| formula | symmetry | case | method | remark | energy relative to the P3m1 order with 23% unlike pairs [meV/atom] |
|---|---|---|---|---|---|
| Nb2S2SeTe | P3m1 | 31% unlike-species pairs, P3m1 ordering | MACE-MPA-0 (machine-learned potential) | doubtful: it includes the strain energy of another functional's geometry | -19.20 |